DFT results

At the r²SCAN level, AgRh₅Se₈ [No. 216] shows a density of states within about 0.4 eV of the Fermi level of 0.522 states/eV per atom.

According to HISS, Sr₂Pd₆Ga [No. 12] has a theoretical band gap of 0.00 eV.

According to r²SCAN, a two-dimensional (2D) nanosheet of VSb₃Se₈ [No. 166] (2 ML) (remark: doubtful) has a density of states within about 0.2 eV of the Fermi level of 0.263 states/eV per atom and a spin polarisation near the Fermi level of 1.47 %.

According to LDA, the (0001) surface of Pt7Pd2 [P-31m] (13.5 Å film) has a density of states within about 0.2 eV of the Fermi level of 2.141 states/eV per atom.

At the PET-OMAD-S+D3(BJ) (machine-learned potential) level, Be4SiC3N8 [C2] shows a volume of 6.6 Å³ per atom.

At the SevenNet-0+D3(BJ) (machine-learned potential) level, a neutral O vacancy in Ca9Sn3O2 [P-3m1] (28-atom cell, from the pure elements) shows a formation energy of 6.93 eV.

According to r²SCAN, BeCdSe₂ [No. 33] has a volume of 22.2 Å³ per atom.

At the GGA-PBEsol level, Sc₅S₂(100) [No. 15] (thickness t = 14.5 Å) shows a surface energy of 1.47 J/m².